We ran r²SCAN on TiMoAl6 [P4/mmm] (under -1.2% of biaxial strain in the (001) plane) and found that its DOS within ~0.4 eV of EF is 0.269 states/eV per atom.
We ran PBE on an In(Ag) center in AgCuAl2 intermetallic [Pmm2] (12.5% In) and found that its DOS within ~0.4 eV of EF is 0.311 states/eV per atom.
We ran LDA on a Sn(Bi) center in Au4PbBi intermetallic [I-4m2] (under -0.8% of biaxial strain in the (001) plane, 1 in 4) and found that its DOS within ~0.4 eV of EF is 0.332 states/eV per atom.
We ran LDA on the strontium copper arsenide SrCu2As2 [P-3m1] and found that its DOS within ~0.4 eV of EF is 0.601 states/eV per atom.
When a H(i) (q = 0) center in GeSi4C [Imm2] (30-atom cell) is calculated with GFN1-xTB (tight binding), the DOS within ~0.4 eV of EF is 0.152 states/eV per atom.
We ran r2SCAN+D3(BJ) on As substituting for Se (site 4 of 4) in Zr2SSe2Te [P3m1] (1 in 12) (remark: doubtful) and found that its DOS within ~0.4 eV of EF is 0.316 states/eV per atom.
We ran r²SCAN on a neutral Ta-on-Zr antisite in HfTa2ZrSi4 [Pmm2] (32-atom cell) and found that its DOS within ~0.4 eV of EF is 0.422 states/eV per atom.
We ran r²SCAN on a V(N) (q = 0) center in Nb2CN [R-3m] (28-atom cell) and found that its DOS within ~0.4 eV of EF is 0.317 states/eV per atom.
When Ti4NbRuC3N3 [Pm] is calculated with WC, the DOS within ~0.4 eV of EF is 0.308 states/eV per atom.
When Sb2AsPF [C2/m] is calculated with PBEsol, the DOS within ~0.4 eV of EF is 0.173 states/eV per atom.
When the ruthenium nickel silicide RuNiSi4 [P4/mmm] is calculated with revTPSS, the DOS within ~0.4 eV of EF is 0.340 states/eV per atom.
When S substituting for Te in ZrPtSe3Te [P3m1] (1 in 4) is calculated with rev-vdW-DF2, the DOS within ~0.4 eV of EF is 0.208 states/eV per atom.
We ran PBE+D3(BJ) on a C(N) center in Al2NP [R-3m] (1 in 7) (remark: doubtful) and found that its DOS within ~0.4 eV of EF is 0.168 states/eV per atom.
When Sc2PCl3 [P4/mmm] is calculated with PBEsol, the DOS within ~0.4 eV of EF is 0.283 states/eV per atom.
When a Bi(Se) center in TiSeS [P-3m1] (25% Bi) is calculated with PBE+D3(BJ), the DOS within ~0.4 eV of EF is 0.361 states/eV per atom.
When SnGe [Cm] is calculated with PBEsol, the DOS within ~0.4 eV of EF is 0.167 states/eV per atom.
We ran PBE on a free-standing 2D crystal of ordered Hf0.5Ti0.5Se2 (remark: doubtful) and found that its DOS within ~0.4 eV of EF is 0.189 states/eV per atom.
When a Ta(Nb) center in a sheet of niobium tungsten sulfide NbWS4 (1 in 6) is calculated with PBEsol, the DOS within ~0.4 eV of EF is 0.429 states/eV per atom.
We ran rSCAN on a S(B) center in rhenium boride Re7B3 [P6_3mc] (16.7% S) and found that its DOS within ~0.4 eV of EF is 0.539 states/eV per atom.
We ran PBEsol on a Bi(Ti) center in titanium molybdenum nitride TiMoN2 [P-6m2] (1 in 9) and found that its DOS within ~0.4 eV of EF is 0.434 states/eV per atom.
We ran PBEsol on a Bi(Ge) center in ordered PdSi0.5Ge0.5 [Pmc2_1] (25% Bi) and found that its DOS within ~0.4 eV of EF is 0.317 states/eV per atom.
When a neutral Co-on-Si antisite (10-fold site) in CoNiSi4 [R-3m] (24-atom cell) is calculated with PBEsol, the DOS within ~0.4 eV of EF is 0.356 states/eV per atom, the spin polarisation in the vicinity of the Fermi level is -6.38 %, the cell spin magnetic moment is 1.638 μB and the maximum atom-resolved spin moment is 1.138 μB.
We ran optB88-vdW on a Sb(Ge) center in Sn2CGe [P-4m2] (1 in 8) and found that its DOS within ~0.4 eV of EF is 0.224 states/eV per atom.
When Au (gold) is calculated with LDA (remark: doubtful), the DOS within ~0.4 eV of EF is 0.344 states/eV per atom.